DFT results

| Crystal | Space group | Method | Remark | Density of states within about 0.4 eV of the Fermi level [states/eV per atom] |
|---|---|---|---|---|
| AgCuZn₂ | No. 119 | MGGAC | - | 0.209 |
| 1T-ZrTe2 | P-3m1 | vdW-DF3-opt2 | doubtful | 0.318 |